DFT results

vdW-DF-C09 run on rhombohedral GeZnSn₂O₆ (R3) finished: average electron effective mass = 0.46 m_e